We ran r2SCAN on EuPtBi (space group P6$_3$mc) and found that its bulk modulus is 56 GPa.